N vacancy near the SiO2/polar-GaN interfaces, GaN (000-1) N-face against SiO2, interface 2, 5.9 Å into GaN, site bonded to 4 Ga by TASK (remark: one site in one model; one charge is only metastable; the same calculation in HSE06 missed its lab check) → E(+2/+1) − EV, with EV of GaN -0.05 eV